First-principles data

| Formula | Space group | Case | Method | Electron-phonon resistivity at 300 K [μΩ·cm] |
|---|---|---|---|---|
| CSnYZr | P6<sub>3</sub>mc | - | r²SCAN | 21.6 |
| Cu<sub>3</sub>NbTaW | Pm | - | r²SCAN | 24.5 |
| AlRuTa<sub>2</sub> | Immm | in the unit cell of Mo<sub>2</sub>RuAl | PBEsol | 18.2 |
| Cu<sub>7</sub>Te | Fm-3m | - | PBEsol | 15.2 |